Computed values

A pair made of a Ca-for-Al substitution and a La-for-Al substitution in corundum (alumina) (charge 0, spin 1/2, about C1 symmetry, nucleus: Ca with 6 O at 2.03 to 2.47 Å, part of the defect, 2.47 Å from the atom with the most spin) was studied in r²SCAN on HSE06 geometries, where its quadrupole coupling eQVzz/h of ⁴³Ca equals -6.04 MHz and its net spin on the atom (in its Voronoi cell) equals -0.004 electrons.